[r²SCAN] Al₃Ca₃SbSi₂O₁₄ in P321, No. 150 (remark: signs depend on the cell's orientation): purely electronic Pockels coefficient r11 = 0.43 pm/V, purely electronic Pockels coefficient r41 = 0.00 pm/V